First-principles data

Calculations on Mn<sub>4</sub>Ta<sub>2</sub>O<sub>9</sub> (P-3c1, #165) with r2SCAN yield a theoretical E<sub>P</sub> at the smallest direct gap of 0.09 eV.
With r²SCAN+rVV10, we obtain for the (100) surface plane of BiInTa<sub>2</sub>O<sub>8</sub> (P2/c, #13) a specific surface energy of 0.89 J/m^2.
Calculations on KGe3As3 (Pnma) (temperature: 30) with r²SCAN+rVV10 yield a max. principal κ<sub>L</sub> (30 K, BTE, r2SCAN) of 92.89 W m-1 K-1, an average lattice thermal conductivity κ<sub>L</sub> at 30 K without isotope scattering (Boltzmann transport equation, r2SCAN) of 51.62 W m-1 K-1, a τ<sub>4ph</sub>⁻¹/τ<sub>tot</sub>⁻¹ for heat-carrying modes (r2SCAN-BTE, T = 30 K) of 0.4 %, a thermal-conductivity-weighted median phonon mean free path at 30 K from r2SCAN BTE calculations of 1248.1 nm, a BTE-calculated LTC along the a axis at 30 K using r2SCAN of 24.93 W m-1 K-1 and a BTE-calculated b-direction phonon thermal conductivity κ<sub>ph</sub> at 30 K in r2SCAN of 92.89 W m-1 K-1.
Calculations on CuBSeS (Cc, #9) with r²SCAN+rVV10 yield a mass density of 5.04 g/cm3, a signed distance to the hull of all other phases (positive above) of 27 meV/atom and a cohesion energy of 4.36 eV per atom.
Calculations on the (120) surface of Ca5Al2Bi6 (Pbam) with r2SCAN yield an electron work function of 3.75 eV.
Calculations on Ba<sub>2</sub>SrTi<sub>2</sub>O<sub>7</sub> (Fmm2, #42) with HSE06 yield a net spin moment of 0.00 μB/atom.
With r²SCANh, we obtain for ordered Hg<sub>0.25</sub>Zn<sub>0.75</sub>O (Pmn2<sub>1</sub>, #31) a theoretical E<sub>g</sub>^dir of 0.89 eV, a mass density of 7.38 g/cm3 and a signed distance to the hull of all other phases (positive above) of 56 meV/atom.
Calculations on LiBaScS<sub>3</sub> (Cmcm, #63) with r2SCAN yield a bulk elastic modulus of 58 GPa.
Calculations on Ca2Y2Al4O11 (Cm) with Boltzmann equation in r²SCAN yield an off-diagonal fraction κ<sub>OD</sub>/κ<sub>L</sub> at 300 K (BTE, r2SCAN) of 32.60 %, a κ<sub>ph</sub> anisotropy ratio (max/min, 300 K, r2SCAN-BTE) of 1.19, a r2SCAN BTE phonon thermal conductivity κ<sub>ph</sub> in the direction of poorest heat conduction at 300 K of 2.67 W m-1 K-1, a ⟨Γ/ω⟩ (phonon BTE, r2SCAN, 300 K) of 4.36 % and a r2SCAN direction-averaged lattice thermal conductivity κ<sub>L</sub> at 300 K of 2.94 W m-1 K-1.
With r2SCAN, we obtain for ScTi<sub>2</sub>N<sub>2</sub> (Immm, #71) an intermediate-to-maximum principal plasma frequency ratio of 0.89, a fraction of incident solar radiation absorbed by a flat surface of 50 %, a T<sub>vis</sub> (daylight, 10 nm thick film) of 33 %, a −ε′/ε″ (633 nm) of 0.00, a spectral reflectance at 633 nm of 44 % and a difference in %R between polarizations (λ = 633 nm) of 17 points.
Calculations on Ge<sub>2</sub>Te<sub>3</sub> (C2, #5) with r²SCAN+D4 yield an elastic shear modulus of 8 GPa and an elastic modulus (E) of 21 GPa.
With linear response in r²SCAN, we obtain for CaZnGe<sub>2</sub> (P-3m1, #164) (spin-orbit: if heavy) an electron-phonon coupling constant λ of 0.40.